Calculations on LaAl2Si2 (P-3m1) with r2SCAN meta-GGA yield a ρλ product along [001] of 68.17 10⁻¹⁶ Ω m².

With mTASK, we obtain for CaGaAlS$_4$ (Cmcm) (remark: doubtful) a m$_h$* (harmonic average over directions) of 1.491 m0.

With PET-OMat-S (machine-learned potential), we obtain for FeSi-type RuGe (+2% uniaxial strain along [111]) a volume per atom of 14.8 Å^3/atom.

With rVV10, we obtain for Hf$_3$SSe$_4$Te (P3m1) (-1% uniaxial strain along [11-20]) a lowest Γ-point phonon frequency excluding acoustic modes (imaginary reported as negative) of 17.79 cm⁻¹.

Calculations on Ti$_2$NbMo$_3$ (Pm) with rVV10 yield a density of states within about 0.4 eV of the Fermi energy of 0.932 states/eV per atom.

Calculations on RaGa2H6 (R3m) with rVV10 (remark: without LO-TO splitting) yield a highest Γ-point phonon frequency of 1744 cm⁻¹.

Calculations on Mg$_2$Zn$_3$O$_5$ (R3m) with OFR2 yield a m$_e$* of 0.23 m0.

With GGA-PBEsol, we obtain for In$_2$PSb (I-42d) a volume per atom of 29.6 Å^3/atom.